InGaZnO₄ with an amorphous structure, Ga atom (bonded to 5 O; 3.80 Å from the defect) at an O vacancy holding one H (charge +1; as H on metal; the missing O was bonded to 2 In and 1 Ga; nearest metals Ga at 1.8 Å, In at 2.2 Å, In at 3.0 Å, Ga at 3.7 Å and Ga at 3.7 Å) by r2SCAN (remark: not checked against measurements; a learned potential made the glass; without the cell's charged background, about 0.2 eV higher per unit of positive charge; with the core hole its sign may differ) -> initial-state Ga 1s core-level binding energy shift relative to the Ga average in the defect-free film 0.07 eV, Ga 1s binding energy shift without final-state effects, relative to the same atom in the absence of the defect 0.02 eV